We ran GLLB-SC on ScInO3 [Ibca] and found that its calculated excess of the least direct gap over the band gap in GLLB-SC is 0.00 eV.

We ran GLLB-SC on BaNb<sub>2</sub>V<sub>2</sub>O<sub>11</sub> [R-3m] and found that its calculated excess of the least direct gap over the band gap in GLLB-SC is 0.00 eV.

We ran GLLB-SC on lead-tin yellow type I (Pb<sub>2</sub>SnO<sub>4</sub>) [P4<sub>2</sub>/mbc] and found that its calculated excess of the least direct gap over the band gap in GLLB-SC is 0.05 eV.

When wurtz-stannite Ag<sub>2</sub>CdSiS<sub>4</sub> is calculated with GLLB-SC, the calculated excess of the least direct gap over the band gap in GLLB-SC is 0.00 eV.

We ran GLLB-SC on Mg<sub>3</sub>TeO<sub>6</sub> [R-3] and found that its calculated excess of the least direct gap over the band gap in GLLB-SC is 0.19 eV.

When RuMo2Se4 [P-1] is calculated with GLLB-SC, the calculated excess of the least direct gap over the band gap in GLLB-SC is 0.00 eV.